With GGA-PBEsol, we obtain for TaW3C4 (Pm-3m) (remark: doubtful: the cell and its end members may not have kept one structure) a ΔE<sub>mix</sub> vs. Fm-3m TaC and Fm-3m WC of -12.13 meV atom⁻¹.